DFT results

- otherwise H-covered 4H-SiC(000-1), reaction SiHCl(g) → SiHCl* (addition to dangling bonds; the Si atom bridges the two sites) at two neighbouring top atoms (bare C and bare C), 0.98 nm² cell: transition-state theory on RPBE//r2SCAN+rVV10 (remark: r2SCAN+rVV10 missed its lab check on barriers; a spin crossing wasn't calculated; the saddle may be that of another motion) log10 of the rate constant of crossing the barrier in s⁻¹ (from the adsorbed state, 1100 °C) 12.0, log10 of the rate constant of crossing the barrier in s⁻¹ (from the adsorbed state, 1350 °C) 12.0, log10 of the rate constant of crossing the barrier in s⁻¹ (from the adsorbed state, 1600 °C) 12.0
- reaction CH* → C* + H* on Si-terminated tetragonal MoSi2(112): optB88-vdW//rev-vdW-DF2 (remark: the same calculation in rev-vdW-DF2 missed its lab check; the surface itself rearranges) activation barrier from the adsorbed reactant 1.90 eV
- homogeneous gas reaction in which PtCl2(CO) oxidatively adds NH3 to afford PtH(NH2)Cl2(CO): CCSD(T)//ωB97X-D3(BJ) (remark: the same calculation in ωB97M-V missed its lab check on transition metals' reaction enthalpies) reaction enthalpy at 298 K 14.2 kJ/mol
- MgO [Fm-3m], B on Mg's site next to Na on Mg's site, charge 0, Cs symmetry: r2SCAN mean distance from B to 3 O neighbours (for the defect's B) 1.408 Å, mean distance from Na to 3 O neighbours (for the defect's Na) 2.163 Å, net spin moment 0 μB